Compound & Space group & Case & measured & Method & Remark & Result \\
\hline
YPd₂Ga & Pnma, #62 & - & - & r²SCAN & - & bulk elastic modulus 119 GPa \\
La₄Pd₃Te & P6₃/mmc, #194 & - & - & r²SCAN+rVV10 & - & net magnetization 0.00 Bohr magnetons per atom \\
Pb2Bi2O2S3 & C2/m & - & - & AMSET without the carriers' screening of phonons (r²SCAN's bands fitted to HSE06's, with spin-orbit coupling) & - & relative contribution of polar optical phonons to electron scattering in the pure crystal at 900 K 93 %; ratio of the maximum n-type power factor along the best axis to the worst-axis power factor at the same carrier concentration (AMSET, 900 K) 5.0; maximum n-type power factor along the best axis at 900 K (AMSET) 20.8 μW/(cm K²); n-type electrical conductivity from AMSET at a carrier density of 10¹⁹ cm⁻³ and T = 900 K 18 S/cm; electron drift mobility μ computed using AMSET at a carrier density of 10¹⁹ cm⁻³ and 900 K 11 cm² V⁻¹ s⁻¹ \\
Ge3Te2Se & P-3m1 & - & - & r²SCAN+rVV10 & - & shear modulus G 49 GPa; Young's modulus 114 GPa \\
gamma-In2Se3 & P61 & - & - & r²SCAN & - & theoretical E_P at the smallest direct gap 1.73 eV \\
ZnBeGe₂N₄ & I4̄, #82 & - & - & G0W0 from r²SCAN (with r²SCAN's spin-orbit coupling added) & - & theoretical minimum direct band gap (G0W0+SOC) 4.13 eV; theoretical difference between the direct and fundamental band gaps (G0W0+SOC) 0.00 eV \\
(110)-oriented Sr₃CaO₄ surface & Pm3̄m, #221 & - & - & r²SCAN & - & E_surf 0.94 J m⁻² \\
Y6Al2O & Fm-3m & - & - & r²SCAN & - & theoretical bandgap energy 0.00 eV \\
V₂GaC MAX phase & - & - & density 6.39 g/cm³ (theoretical density from lattice parameters) & r²SCAN & - & mass density 6.48 g/cc; energy above the lowest-energy combination of other phases -59 meV atom⁻¹; crystal binding energy relative to isolated atoms 5.54 eV per atom; density of states at the Fermi level 0.58 per eV per atom \\
ZrMn₄Si₂ & P4₂/mnm, #136 & - & - & r²SCAN & - & ΔH_f -0.45 eV per atom \\
InGeS & R3̄m, #166 & - & - & r²SCAN+rVV10 & - & bulk elastic modulus 39 GPa \\
dirubidium trisulfide (Rb₂S₃) & Cmc2₁, #36 & (001) surface plane & - & r²SCAN+rVV10 & - & E_surf 0.27 J m⁻² \\
SrMnGe2O6 & C2/c & - & - & HSE06, on the structure from r²SCAN+U & - & high-frequency dielectric constant 3.28 \\
Mn3SnC & Pm-3m & - & - & r²SCAN & - & mass density 7.17 g/cc; energy above the lowest-energy combination of other phases -27 meV atom⁻¹; crystal binding energy relative to isolated atoms 4.21 eV per atom; density of states at the Fermi level 0.77 per eV per atom \\
ThCr2Si2-type SrPd2Sb2 & I4/mmm & (103) surface & - & r²SCAN & - & E_surf 0.53 J m⁻² \\
V₂F₇ & Imma, #74 & - & - & r²SCAN & - & atomic volume 14.2 Å³ per atom \\
Sc3BO6 & Pnma & - & - & HSE & - & theoretical lowest direct bandgap 6.32 eV \\
rock-salt strontium monoxide & Fm3̄m, #225 & - & - & HSE & - & birefringence at 193 nm from the HSE06 band structure 0.000; index of refraction at λ = 193 nm (HSE06) 2.16 \\
Co2Si-type distrontium germanide & - & temperature: 300, mass of: Ge, mass: 12.0 & - & Boltzmann equation in r²SCAN, with Ge's mass set to 12 & - & wave-like tunneling fraction of the lattice thermal conductivity at 300 K from the Boltzmann transport equation in r2SCAN with the mass of one element altered 8.53 %; r2SCAN BTE 4ph share of heat-carrying phonon scattering at T = 300 K with mass substitution on one element 9.2 %; Λ_50 at 300 K (phonon BTE, r2SCAN, mass of one element changed) 13.8 nm; BTE-calculated LTC along the a axis at 300 K using r2SCAN with one element assigned a different mass 1.52 W/(m K); b-direction κ_ph at 300 K from the Peierls–Boltzmann equation at the r²SCAN level, with one element assigned a different atomic mass 1.83 W/(m K); r²SCAN Boltzmann transport lattice thermal conductivity κ_lat along c at 300 K with an artificial mass for one element 1.64 W/(m K) \\
NiAs-type ScTe & P63/mmc & gap: HSE06 & - & Meep, on r²SCAN & - & reticle-induced offset in best focus between two pitches 5.8 nm; image contrast of the mask's dense lines 94.8 % \\
InCr(BO₃)₂ & R3̄, #148 & - & - & Boltzmann equation in r²SCAN+U & without scattering by spins & lattice thermal conductivity anisotropy κ_max/κ_min at 300 K (r2SCAN+U, BTE) 1.20; lattice thermal conductivity along the least conductive direction at 300 K (BTE, r2SCAN+U) 18.60 W/(m K); average lattice thermal conductivity at 300 K from the Boltzmann transport equation with r2SCAN+U 21.08 W/(m K); r2SCAN+U direction-averaged lattice thermal conductivity κ_L for 20 nm grains at 300 K 5.72 W/(m K) \\
K₂LiGaF₆ & Fm3̄m, #225 & - & - & r²SCAN & - & shear modulus G 31 GPa; Young's modulus 79 GPa \\
Hf₂Ti₂N₃ & C2/m, #12 & - & - & r²SCAN & - & atomic volume 12.0 Å³ per atom \\
Mg₃CdTe₄ & P4̄3m, #215 & - & - & DD-r²SCANH with spin-orbit coupling & - & DD-r²SCANH direct–fundamental gap difference E_g,dir − E_g 0.00 eV \\
Ag₃Se₄Cl & R3m, #160 & - & - & r²SCAN & - & bulk elastic modulus 38 GPa \\
EuSnI4 & P2/m & - & - & r²SCAN & - & atomic volume 45.0 Å³ per atom \\
LiHfPd & P4/nmm, #129 & - & - & r²SCAN & - & theoretical bandgap energy 0.00 eV \\
Ca₂LaCu₆ & P6/mmm, #191 & - & - & r²SCAN & - & bulk elastic modulus 63 GPa \\
(001)-oriented Cu₂CdGeSeS₃ surface & Cm, #8 & - & - & r²SCAN & may be polar & E_surf 0.97 J m⁻² \\
(213)-oriented Y₁₁Ge₁₀ surface & I4/mmm, #139 & - & - & r²SCAN & - & electron work function 3.14 eV \\
MgBe₂Te₃ & Cc, #9 & - & - & Boltzmann equation in r²SCAN & - & off-diagonal fraction κ_OD/κ_L at 300 K (BTE, r2SCAN) 0.78 %; lattice thermal conductivity anisotropy ratio κ_max/κ_min at 300 K (BTE, r2SCAN) 1.08; lowest directional κ_L at 300 K (r2SCAN) 14.9 W/(m K); average frequency-normalised phonon linewidth at 300 K (Boltzmann transport, r2SCAN) 0.57 %; mean κ_lat at T = 300 K obtained by solving the phonon Boltzmann equation with r2SCAN force constants 15.50 W/(m K) \\
K₂ZnTe₂ & Ibam, #72 & - & - & r²SCAN's bands fitted to HSE06's (with spin-orbit coupling) & - & bandgap of the input band structure (HSE06 with SOC) 2.66 eV \\